Calculated properties

| Formula | Case | Theory | Remark | Result |
|---|---|---|---|---|
| SiO2(101) surface in the α-cristobalite phase with a silanol number of 4.9 OH/nm² (single silanols) | etch step (*NH)2(*O)SiF + CH3F(g) → (*NH)2SiF2 + *OCH3 (CH3F breaking the Si-O back bond; NH in place of two of the site's O neighbours), 1.63 nm² cell | HSE06-D3(BJ)//r2SCAN+rVV10 | not checked against measurements | reaction energy (from the separated reactants to the product) 0.59 eV |
| F-transfer step from adsorbed SiF3 to the Ir(100) surface, SiF3* → SiF2* + F* | - | RPBE//rev-vdW-DF2 | not checked against measurements | reaction energy (each species adsorbed separately) 0.89 eV |